r2SCAN+rVV10 predicts that Mg-doped zinc-blende ZnO (41.7% of cations replaced) (fully relaxed, single Zn$_{28}$Mg$_{20}$O$_{48}$ SQS) has a volume per cation site of 23.43 Å³. r2SCAN+rVV10 predicts that HfO$_2$ (polar orthorhombic, No. 29) doped with Al on 6.25% of cation sites and F on 3.12% of anion sites (stress-free boundary conditions, one quasirandom Hf$_{30}$Al$_2$O$_{62}$F$_2$ simulation cell, whole-cell polarization switching that swaps polar and spacer layers) has a volume per cation at the transition state of 34.65 Å³ and a calculated band gap (at the transition state) of 5.44 eV. r2SCAN+rVV10 gives strontium-doped tetragonal ZrO$_2$ (space group P42/nmc) with Sr on 3.12% of its cation sites and compensating vacancies on 1.56% of its O sites (lattice-matched to the polar phase's (001) plane under -1% biaxial strain, own minimum-energy orientation, cation disorder from a single Zr$_{31}$SrO$_{63}$ SQS) a volume per cation site of 33.56 Å³ and a mean of the two in-plane normal stresses (positive in tension) of -3.1 GPa. r2SCAN+rVV10 gives zinc blende Ga0.75Sc0.25N with La on 4.17% of the cation sites (stress-free, one quasi-random Ga34Sc12La2N48 cell) a volume per cation site of 24.76 Å³. r2SCAN+rVV10 gives wz-GaN:Ca,Nb with 16.7% Ca and 8.33% Nb as percentages of all cation sites (fully relaxed, single Ga$_{36}$Ca$_8$Nb$_4$N$_{48}$ SQS) a volume per cation site of 24.91 Å³, a c/a axial ratio of 1.598 and a mean internal coordinate u of 0.3814. r2SCAN+rVV10 predicts that antipolar orthorhombic (Pbca) HfO2 with Ca on 3.12% of the cation sites and compensating vacancies on 1.56% of the O sites (clamped to the polar phase's (111) plane at -1% biaxial strain, in its own lowest orientation, one quasi-random Hf31CaO63 cell) has a volume per cation site of 32.81 Å³ and a mean of the two in-plane normal stresses (positive in tension) of -2.9 GPa. r2SCAN+rVV10 predicts that wz-ZnO with a cation-site Mg concentration of 50% ((0001)-oriented film at -1% epitaxial strain, biaxial, one Zn$_{24}$Mg$_{24}$O$_{48}$ special quasirandom structure, uniform switching through the hexagonal layered (h-BN-type) phase) has a volume per cation at the transition state of 20.81 Å³, a c/a ratio in the transition-state geometry of 1.446 and a calculated band gap (at the transition state) of 2.86 eV. r2SCAN+rVV10 predicts that tetragonal P42/nmc ZrO$_2$ with Ce substituting 18.8% of the cations (fully relaxed, single Zr$_{26}$Ce$_6$O$_{64}$ SQS) has a volume per cation site of 34.79 Å³.